DFT results

Zinc on the copper site in AgCuO2 [P63/mmc] (1 in 8) was studied in PBEsol+DMFT, where its highest long-lived on-site d-electron moment in the paramagnetic (PM) phase equals 0.601 Bohr magnetons and its max. d-shell μ_inst equals 0.993 Bohr magnetons.

A neutral platinum antisite on the cobalt site in Fe5CoPt2 [I4/mmm] (32-atom cell) was studied in PBEsol+DMFT, where its highest long-lived on-site d-electron moment in the paramagnetic (PM) phase equals 2.103 Bohr magnetons and its max. d-shell μ_inst equals 2.544 Bohr magnetons.